Simulation summary

rev-vdW-DF2//r2SCAN+rVV10 gives AlMe2(OiPr) adsorbed on bare Si(100), with buckled dimers (p(2×2)) (coverage 0.85 per nm², reacted: split into AlC4H10O (on Si) and CH3 (on Si), 1 Al-C bond opened) (remark: the same calculation in r2SCAN+rVV10 missed its lab check; counts from the monomer, though the vapour can be largely dimers; other products may be lower) a reactive chemisorption energy, gas-phase reference (negative = exothermic) of -3.20 eV. rev-vdW-DF2//r2SCAN+rVV10 predicts that Al(NMe2)3 adsorbed on α-cristobalite SiO2(101) with 4.9 single silanols per nm² (coverage 0.61 per nm², reacted: AlC6H19N3 (with H from the surface, on O)) (remark: the same calculation in r2SCAN+rVV10 missed its lab check; counts from the monomer, though the vapour can be largely dimers; other products may be lower) has a reactive chemisorption energy, gas-phase reference (negative = exothermic) of -2.99 eV.